Calculated properties

With PBEsol on r2SCAN geometries, we obtain for an Na atom occupying an Mo site in amorphous MoN (mean over sites) (remark: not checked against measurements; a learned potential made the glass; only 2 sites gave a value; sites were chosen for an easy hop of the host's atom) a binding energy of the solute–V_Mo pair at neighbouring sites (positive = bound) of 0.85 eV.